When AlInS3 in Cmc21 is calculated with r2SCAN, the refractive index for light polarized along the a axis is 2.468, the n_b is 2.226 and the n (E ∥ c) is 2.633.

When octalithium silicate in P63cm is calculated with r2SCAN, the n (E ⊥ c) is 1.617 and the n (E ∥ c) is 1.625.

We ran r2SCAN on VAg3SeS3 in R3m and found that its n (E ⊥ c) is 2.405 and its n (E ∥ c) is 2.348.

We ran r2SCAN on BiMg2BaSb in P3m1 and found that its n (E ⊥ c) is 3.094 and its n (E ∥ c) is 3.098.